Computed values

With LAK + Landauer transport, we obtain for grain-boundary Si in bcc W (Σ5 (001) twist) (W-site substitution, solute areal density 1.99 nm⁻²) (remark: the same calculation in r2SCAN missed its lab check on pure metals' clean boundaries; may not be converged) a segregation-induced change in GB specific resistance of -0.42 fΩ m², a RA product of 1.87 fΩ m², a mean electron reflection probability of 59.4 % and a Landauer conductance per unit area of 0.3173 ×10¹⁵ S/m².